DFT results

LDA run on ordered CdS0.625Se0.375 (space group No. 156) finished: theoretical band gap = 0.43 eV
PBEsol run on intermetallic PtPdNi2 (space group No. 8), spins alternating (100) planes finished: volume = 12.6 Å³ per atom
PBE run on ordered Mg0.25Zn0.75O (space group No. 25) (remark: doubtful) finished: static dielectric constant = 9.1
PBEsol run on Pt2NiCu3 (space group Cm), -3% biaxial strain in the (001) plane, other dimensions held (remark: doubtful: the average over energy may be far from the value at the Fermi level itself, and can even change the other way) finished: density of states within about 0.2 eV of the Fermi level = 0.682 states/eV per atom
PBEsol run on intermetallic Sc2Al (space group No. 194) finished: density of states within about 0.2 eV of the Fermi level = 1.311 states/eV per atom
LDA run on yttrium niobate (YNbO4) (space group No. 115), at 1.5 GPa finished: lattice constant a = 3.508 Å, lattice constant c = 5.256 Å, density = 6.312 g/cm³, longest distance from O to its first shell of neighbours = 2.522 Å, change in volume = -0.752 %; vs experimental value: YNbO4 (β-fergusonite, C2/c) at ambient pressure: density 5.57 g/cm³ (calculated from cell)
PBE run on YScSi2O7 (space group No. 5) finished: lowest optical phonon at the zone centre (negative if imaginary) = 121.4 cm⁻¹
PBE run on intermetallic NiCu2Be (space group No. 123) finished: formation energy = -0.09 eV per atom
MACE-MPA-0 (machine-learned potential) run on InAlO3 (indium aluminum oxide) (space group No. 221) finished: formation energy = -2.02 eV per atom
PBE run on LN (LiNbO3) (space group No. 12), +1% biaxial strain in the (001) plane finished: energy relative to the unstrained cell = 1.350 meV/atom, mean in-plane stress, positive in tension = 1.958 GPa
GW (G₀W₀@PBE) run on YSi2NbO8 (space group I-4) finished: theoretical band gap = 4.47 eV
LDA run on PdNiGe (palladium nickel germanide) (space group No. 194) finished: formation energy = -0.22 eV per atom